Calculated properties

bare Mo(110) surface, reaction MoCl5 → MoCl4* + Cl* at a full inhibitor layer of 1,2,4-triazole (bound by triazole → C2H3N3*; 2.6 per nm²), 1.54 nm² supercell
functional: rev-vdW-DF2//r2SCAN+rVV10
remark: not checked against measurements
adsorbed-product state energy with respect to the isolated reactants: -3.41 eV

polar orthorhombic Hf0.5Zr0.5O2 (space group Pca2_1) with 3.12% of the cations replaced by La and 3.12% by Ta, 0 GPa, Hf15Zr15LaTaO64 quasirandom supercell, single configuration
functional: r2SCAN+rVV10
average Bader charge of La: 2.15 e
average Bader charge of Hf: 2.73 e
average Bader charge of Zr: 2.69 e
average Bader charge of Ta: 3.04 e
average Bader charge of O: -1.35 e